First-principles data

| crystal | space group | system | method | remark | result |
|---|---|---|---|---|---|
| InAl7N5AsP2 | Pm, No. 6 | - | MACE-MPA-0 (machine-learned potential) | - | cell volume per atom 14.7 Å3/atom |
| MnCo2Pd | P4mm, No. 99 | at 3 GPa | r2SCAN | - | lowest zone-centre optic mode frequency (negative when imaginary) 122.1 cm^-1 |
| HfW2N3 | R32 | - | SCAN | doubtful: it includes the strain energy of another functional's geometry | formation energy -0.78 eV per atom |
| HfRuRhIn | F-43m, No. 216 | - | SG4 | - | formation energy -0.66 eV per atom |
| SrYIr4 | F-43m, No. 216 | - | PBEsol | - | electronic density of states near the Fermi level (within about 0.2 eV) 0.930 states/eV per atom; shear modulus (VRH average) 69.94 GPa; E_Hill 187.1 GPa; elastic stiffness coefficient c11 266.6 GPa; elastic stiffness coefficient c12 155.0 GPa; elastic stiffness coefficient c44 81.36 GPa |
| AgAl2AsTe2 | I-4m2 | - | PBEsol | - | formation energy -0.31 eV per atom |
| Ba2CoGa | R3m | +0.5% uniaxial strain along [11-20] | PBEsol | without LO-TO splitting | highest-frequency Γ mode without LO–TO splitting 200 cm^-1 |
| CaAlGa3O7 | P1, No. 1 | ε_[010] = -1%, uniaxial | HSE06 | - | calculated min. direct gap 4.766 eV; ΔE vs. the undeformed cell 0.336 meV atom⁻¹; uniaxial stress σ (positive in tension) -0.863 GPa |